Simulation summary

According to HSE06 hybrid DFT, TaVO5 (P4/n) has a formation energy of -2.71 eV atom⁻¹.
According to HSE06 hybrid DFT, the neutral Ag vacancy in ScZrIrAg (F-43m) (32-atom cell) has a density of states within about 0.4 eV of the Fermi energy of 0.561 states/eV per atom.
At the DFT (PBEsol) level, a film with its surfaces parallel to the (10-10) planes of Mg3Ir2PdIn3 (about 13 Å thick (on the ordered crystal's own axes), with Ga for the outermost In) shows a ⟨dNN⟩ of 2.630 Å, a vertical distance between the top and bottom atoms of 11.64 Å and a nearest-neighbor distance between a substituted site and the rest of the film of 2.405 Å.
At the HSE06 hybrid DFT level, the (11-20) surface of K6O2Se (P-31m) (13.8 Å film) shows a CBM depth below vacuum of 0.97 eV.